Computed values

We ran r2SCAN on an O atom (bonded to 2 In and 1 Zn at 1.90 to 2.10 Å) in amorphous InGaZnO4 of low density (4.75 g/cm³) (defect-free, quenched sample 6) (remark: such values missed their lab check; a learned potential made the glass) and found that its ¹⁷O quadrupole coupling constant (C_Q) is 4.98 MHz and its electric-field-gradient (EFG) asymmetry η is 0.71. We ran LAK on r2SCAN geometries on an O atom (bonded to 2 Ga and 1 Zn; 3.86 Å from the defect) at interstitial H (charge +1; as a hydroxyl; nearest metals Ga at 2.4 Å, Zn at 2.5 Å, Ga at 2.9 Å, In at 3.0 Å and In at 3.0 Å) in amorphous indium gallium zinc oxide with an atomic ratio of In:Ga:Zn = 1:3:2 (remark: such values missed their lab check; a learned potential made the glass; the sign means little, as η is near 1) and found that its ¹⁷O quadrupole coupling constant (C_Q) is 4.81 MHz. We ran HSE06 on r2SCAN geometries on an O atom (bonded to 2 In and 1 Zn at 1.92 to 2.12 Å) in amorphous indium gallium zinc oxide with an atomic ratio of In:Ga:Zn = 4:2:3 (defect-free, quenched sample 6) (remark: such values missed their lab check; a learned potential made the glass) and found that its ¹⁷O quadrupole coupling constant (C_Q) is 5.59 MHz. We ran r2SCAN on an O atom (bonded to 3 In and 1 Zn; 3.38 Å from the defect) at interstitial H (charge +1; as a hydroxyl; nearest metals Zn at 2.2 Å, Ga at 2.5 Å, In at 2.7 Å, In at 2.7 Å and In at 2.7 Å) in amorphous indium gallium zinc oxide with an atomic ratio of In:Ga:Zn = 5:1:3 (remark: such values missed their lab check; a learned potential made the glass; the structure isn't a minimum in HSE06) and found that its ¹⁷O quadrupole coupling constant (C_Q) is 2.14 MHz and its electric-field-gradient (EFG) asymmetry η is 0.53. When an O atom (bonded to 3 Ga; 3.62 Å from the defect) (the lower in coupling of 2 such) at an O vacancy holding one H (charge -1; as H on metal; the missing O was bonded to 3 Ga; nearest metals Ga at 1.7 Å, Ga at 1.8 Å, Ga at 2.5 Å, Ga at 3.0 Å and Ga at 3.7 Å) in amorphous Ga2O3 is calculated with HSE06 on r2SCAN geometries (remark: such values missed their lab check; a learned potential made the glass; metals trap two of the electrons, and in HSE06 such forms are almost never as stable as charge +1), the ¹⁷O quadrupole coupling constant (C_Q) is -6.47 MHz. We ran r2SCAN on an O atom (bonded to 2 In and 2 Zn at 1.91 to 2.37 Å) in amorphous indium gallium zinc oxide with an atomic ratio of In:Ga:Zn = 3:1:2 (defect-free, quenched sample 2) (remark: such values missed their lab check; a learned potential made the glass) and found that its ¹⁷O quadrupole coupling constant (C_Q) is -2.43 MHz and its electric-field-gradient (EFG) asymmetry η is 0.55. We ran r2SCAN with semicore states on an O atom (bonded to 1 In, 1 Ga and 2 Zn at 1.84 to 2.31 Å) in amorphous indium gallium zinc oxide with an atomic ratio of In:Ga:Zn = 4:1:1 (defect-free, quenched sample 1) (remark: such values missed their lab check; a learned potential made the glass) and found that its ¹⁷O quadrupole coupling constant (C_Q) is 3.65 MHz. When an O atom (bonded to 2 In, 1 Ga and 1 Zn; 3.72 Å from the defect) at interstitial H (charge +1; as a hydroxyl; nearest metals Zn at 2.3 Å, Ga at 2.5 Å, Zn at 2.5 Å, In at 2.6 Å and Zn at 2.9 Å) in amorphous indium gallium zinc oxide with an atomic ratio of In:Ga:Zn = 1:1:4 is calculated with r2SCAN (remark: such values missed their lab check; a learned potential made the glass; includes a lasting rearrangement of the glass; the sign means little, as η is near 1), the ¹⁷O quadrupole coupling constant (C_Q) is -2.30 MHz and the electric-field-gradient (EFG) asymmetry η is 0.90. We ran LAK on r2SCAN geometries on an O atom (bonded to 1 Ga and 3 Zn; 3.50 Å from the defect) at an O vacancy (charge 0; the missing O was bonded to 2 Ga and 2 Zn; nearest metals Zn at 1.7 Å, Ga at 1.8 Å, Ga at 1.8 Å, Zn at 2.6 Å and Zn at 3.1 Å) in amorphous Ga-Zn-O with Ga:Zn = 1:1 (remark: such values missed their lab check; a learned potential made the glass) and found that its ¹⁷O quadrupole coupling constant (C_Q) is 2.12 MHz. When an O atom (bonded to 1 In and 3 Zn; 2.99 Å from the defect) at interstitial H (charge +1; as a hydroxyl; nearest metals Zn at 2.2 Å, Zn at 2.4 Å, Zn at 2.5 Å, Ga at 2.5 Å and In at 2.7 Å) in amorphous indium gallium zinc oxide with an atomic ratio of In:Ga:Zn = 1:1:2 is calculated with HSE06 on r2SCAN geometries (remark: such values missed their lab check; a learned potential made the glass; the sign means little, as η is near 1), the ¹⁷O quadrupole coupling constant (C_Q) is -1.80 MHz. When an O atom (bonded to 3 In and 1 Ga; 3.51 Å from the defect) at an O vacancy holding two H (charge 0; as two H on metals; the missing O was bonded to 3 In and 1 Zn; nearest metals In at 2.1 Å, In at 2.2 Å, Zn at 2.3 Å, In at 3.1 Å and In at 3.2 Å) in amorphous In-Ga-Zn oxide (In:Ga:Zn = 10:1:1) is calculated with r2SCAN (remark: such values missed their lab check; a learned potential made the glass), the ¹⁷O quadrupole coupling constant (C_Q) is -2.08 MHz and the electric-field-gradient (EFG) asymmetry η is 0.27. We ran LAK on r2SCAN geometries on an O atom (bonded to 2 In and 1 Ga; 2.99 Å from the defect) at interstitial H (charge +1; as a hydroxyl; nearest metals In at 2.7 Å, Ga at 2.9 Å, In at 2.9 Å, Ga at 3.2 Å and Ga at 3.3 Å) in amorphous indium gallium zinc oxide with an atomic ratio of In:Ga:Zn = 1:2:1 (remark: such values missed their lab check; a learned potential made the glass; includes a lasting rearrangement of the glass) and found that its ¹⁷O quadrupole coupling constant (C_Q) is 4.99 MHz. When an O atom (bonded to 2 In and 1 Ga at 1.83 to 2.12 Å) (the higher in coupling of 2 such) in amorphous In-Ga oxide (In:Ga = 1:1) (defect-free, quenched sample 4) is calculated with HSE06 on r2SCAN geometries (remark: such values missed their lab check; a learned potential made the glass), the ¹⁷O quadrupole coupling constant (C_Q) is 5.08 MHz. When an O atom (bonded to 2 In and 1 Ga; 2.52 Å from the defect) at interstitial H (charge -1; as H on metal; nearest metals Ga at 1.8 Å, In at 1.8 Å, In at 2.9 Å, Ga at 3.0 Å and Ga at 3.3 Å) in amorphous In-Ga oxide (In:Ga = 2:1) is calculated with HSE06 on r2SCAN geometries (remark: such values missed their lab check; a learned potential made the glass; usually not the lowest form at this charge), the ¹⁷O quadrupole coupling constant (C_Q) is 5.13 MHz. When an O atom (bonded to 2 In and 1 Zn; to 2 In and 2 Zn without the defect; 3.52 Å from the defect) at interstitial H (charge +1; as a hydroxyl; nearest metals Zn at 2.3 Å, In at 2.3 Å, Zn at 2.4 Å, Ga at 2.7 Å and Zn at 3.0 Å) in amorphous In-Ga-Zn oxide (In:Ga:Zn = 2:1:3) is calculated with r2SCAN (remark: such values missed their lab check; a learned potential made the glass), the ¹⁷O quadrupole coupling constant (C_Q) is -3.08 MHz and the electric-field-gradient (EFG) asymmetry η is 0.77. We ran LAK on r2SCAN geometries on an O atom (neighbours Ga at 1.86 Å (which has 4 O), Ga at 1.87 Å (4 O), Zn at 2.32 Å (5 O), In at 2.42 Å (4 O); 3.23 Å from the defect) at an O vacancy (charge 0; the missing O was bonded to 1 In and 1 Ga; nearest metals Ga at 1.6 Å, In at 1.7 Å, Ga at 2.8 Å, Zn at 3.0 Å and Ga at 3.7 Å) in amorphous indium gallium zinc oxide with an atomic ratio of In:Ga:Zn = 1:4:1 (remark: such values missed their lab check; a learned potential made the glass) and found that its ¹⁷O quadrupole coupling constant (C_Q) is 4.50 MHz and its electric-field-gradient (EFG) asymmetry η is 0.55.